DFT results

With DFT-LDA, we obtain for the point defect Pd_{Ag} in Li3Ag intermetallic (space group #194) (25% Pd) a D(E) averaged from about 0.4 eV below to about 0.4 eV above E_F of 0.343 states/eV per atom.
Calculations on the point defect Mo_{W} in titanium tungsten nitride TiWN (space group #156) (1 in 9) with vdW-DF-cx yield a D(E) averaged from about 0.4 eV below to about 0.4 eV above E_F of 0.425 states/eV per atom.
With r2SCAN meta-GGA, we obtain for the neutral point defect V_{Fe} in iron tantalum sulfide FeTaS4 (space group #187) (24-atom cell) a D(E) averaged from about 0.4 eV below to about 0.4 eV above E_F of 0.544 states/eV per atom, a spin polarisation in the vicinity of the Fermi level of 10.74 %, a net spin magnetization integrated over the cell of 6.967 Bohr magnetons and a largest atomic spin magnetic moment of 2.404 Bohr magnetons.
With r2SCAN meta-GGA, we obtain for the neutral point defect V_{Te} in cubic RuTe2 (24-atom cell) a D(E) averaged from about 0.4 eV below to about 0.4 eV above E_F of 0.268 states/eV per atom.
Calculations on AlGaNP (space group #160) with DFT (PBEsol) yield a D(E) averaged from about 0.4 eV below to about 0.4 eV above E_F of 0.174 states/eV per atom.
With revPBE, we obtain for the neutral point defect V_{Pd} in palladium selenide PdSe2 (space group #205) (24-atom cell) a D(E) averaged from about 0.4 eV below to about 0.4 eV above E_F of 0.563 states/eV per atom.
Calculations on CuPdSi2Ge2 (space group #160) with r2SCAN meta-GGA yield a D(E) averaged from about 0.4 eV below to about 0.4 eV above E_F of 0.301 states/eV per atom.
With WC, we obtain for Ni substituting for Pt in Pt (space group Fm-3m) (3.7% Ni) a D(E) averaged from about 0.4 eV below to about 0.4 eV above E_F of 1.579 states/eV per atom.
Calculations on ordered TiS0.5Se0.75Te0.75 (space group #156) with DFT-LDA yield a D(E) averaged from about 0.4 eV below to about 0.4 eV above E_F of 0.691 states/eV per atom.
Calculations on the neutral point defect V_{Si} in ordered TiSi0.5Ge0.5 (space group #47) (32-atom cell) with DFT (PBE) yield a D(E) averaged from about 0.4 eV below to about 0.4 eV above E_F of 0.743 states/eV per atom.
Calculations on Ga3P2Sb (space group #156) with PBE+D3 yield a D(E) averaged from about 0.4 eV below to about 0.4 eV above E_F of 0.052 states/eV per atom.
With DFT (PBEsol), we obtain for the point defect As_{Se} (next to 3 Ga) in scandium indium gallium selenide ScInGa2Se6 (space group #164) (1 in 18) a D(E) averaged from about 0.4 eV below to about 0.4 eV above E_F of 0.271 states/eV per atom.
With DFT (PBE), we obtain for the neutral point defect V_{Si} (site 2 of 2) in MoSiC2 (space group #156) (32-atom cell) a D(E) averaged from about 0.4 eV below to about 0.4 eV above E_F of 0.439 states/eV per atom.
Calculations on NiPt2Pd3SiGe2 (space group #6) with WC yield a D(E) averaged from about 0.4 eV below to about 0.4 eV above E_F of 0.261 states/eV per atom.
With r2SCAN meta-GGA, we obtain for the point defect Zr_{Hf} in MoSi2-type CuHf2 (space group #139) (under -0.8% of biaxial strain in the (001) plane, 25% Zr) a D(E) averaged from about 0.4 eV below to about 0.4 eV above E_F of 0.540 states/eV per atom.
Calculations on the point defect Hf_{Zr} in ordered Zr0.5Ti0.5Si (space group #31) (25% Hf) with DFT (PBE) yield a D(E) averaged from about 0.4 eV below to about 0.4 eV above E_F of 0.378 states/eV per atom.
With PBE+D3, we obtain for ordered Ga0.5Al0.5 (space group #166) (remark: doubtful) a D(E) averaged from about 0.4 eV below to about 0.4 eV above E_F of 0.371 states/eV per atom.
With DFT (PBE), we obtain for the point defect Ti_{Ta} (next to 1 B and 5 C) in Ta3Hf3BC5 (space group #8) (11.1% Ti) a D(E) averaged from about 0.4 eV below to about 0.4 eV above E_F of 0.255 states/eV per atom.
With r2SCAN meta-GGA, we obtain for the point defect C_{N} in tantalum molybdenum nitride TaMoN2 (space group #164) (12.5% C) a D(E) averaged from about 0.4 eV below to about 0.4 eV above E_F of 0.337 states/eV per atom.
Calculations on the point defect Al_{Si} (site 1 of 4) in Si4CGe3 (space group #160) (25% Al) with GFN1-xTB (tight binding) yield a D(E) averaged from about 0.4 eV below to about 0.4 eV above E_F of 0.267 states/eV per atom.
Calculations on the point defect As_{Ge} (next to 2 Pb and 2 Si) in PbSi2Ge3 (space group #44) (6.67% As) with DFT (PBE) yield a D(E) averaged from about 0.4 eV below to about 0.4 eV above E_F of 0.153 states/eV per atom.
Calculations on the tungsten molybdenum silicide W2Mo3Si3 (space group #72) with DFT (PBEsol) yield a D(E) averaged from about 0.4 eV below to about 0.4 eV above E_F of 0.586 states/eV per atom.
With DFT-LDA, we obtain for the titanium aluminum carbide Ti3AlC (space group #221) a D(E) averaged from about 0.4 eV below to about 0.4 eV above E_F of 0.701 states/eV per atom.
Calculations on the neutral point defect V_{Ni} in cobalt nickel silicide CoNiSi4 (space group #166) (24-atom cell) with DFT (PBE) yield a D(E) averaged from about 0.4 eV below to about 0.4 eV above E_F of 0.249 states/eV per atom.
Calculations on the neutral point defect Nb_{i} in niobium molybdenum selenide NbMoSe4 (space group #187) (24-atom cell) with GFN1-xTB (tight binding) (remark: doubtful: it relaxed to a cell whose proportions differ from the given one's by over 8%) yield a D(E) averaged from about 0.4 eV below to about 0.4 eV above E_F of 0.584 states/eV per atom.
With rev-vdW-DF2, we obtain for a neutral Zr vacancy in MgZrInC (space group P-6m2) (32-atom cell) a D(E) averaged from about 0.4 eV below to about 0.4 eV above E_F of 0.400 states/eV per atom.
Calculations on the neutral point defect Mo_{i} in molybdenum niobium sulfide MoNbS4 (space group #187) (24-atom cell) with DFT-LDA yield a D(E) averaged from about 0.4 eV below to about 0.4 eV above E_F of 0.361 states/eV per atom.
With DFT-LDA, we obtain for the neutral point defect Al_{Mo} in A15 AlMo3 (32-atom cell) a D(E) averaged from about 0.4 eV below to about 0.4 eV above E_F of 0.488 states/eV per atom.
Calculations on TaWN2 (space group Pmm2) with r2SCAN meta-GGA yield a D(E) averaged from about 0.4 eV below to about 0.4 eV above E_F of 0.381 states/eV per atom.
Calculations on a neutral Sn-on-Se antisite (next to 3 Pt) in SnPtSe4 (space group P-3m1) (24-atom cell) with r2SCAN meta-GGA yield a D(E) averaged from about 0.4 eV below to about 0.4 eV above E_F of 0.264 states/eV per atom.
Calculations on the point defect Br_{Te} in HfSiTe (space group #129) (1 in 8) with PBE+D3(BJ) yield a D(E) averaged from about 0.4 eV below to about 0.4 eV above E_F of 0.232 states/eV per atom.
Calculations on the niobium molybdenum carbide NbMoC2 (space group #164) with r2SCAN meta-GGA yield a D(E) averaged from about 0.4 eV below to about 0.4 eV above E_F of 0.599 states/eV per atom.